First-principles data

Calculations on Al-site Au in Al7BN8 in Cm (an ordered alloy, on the 4b site with 4 N neighbours at a mean 1.90 Å) with r²SCAN (remark: the spin is unsure) yield a local magnetic moment on the Au atom in charge state -1, within its PAW sphere of 0.26 Bohr magnetons.